formula  symmetry  system  functional  result
luzonite Ga0.75Al0.25As  P-43m  biaxially strained by +2.4% in the (001) plane, cell otherwise fixed  GFN1-xTB (tight binding)  strain energy per atom 9.478 meV atom⁻¹; mean biaxial stress (tension positive) 2.642 GPa
CaCu5-type lanthanum pentanickel  -  biaxially strained by +1.6% in the (0001) plane, cell otherwise fixed  PW91  average DOS within approximately ±0.2 eV of the Fermi level 0.979 states/eV per atom; spin polarization ratio near the Fermi energy -36.75 %; maximum atom-resolved spin moment 0.343 μB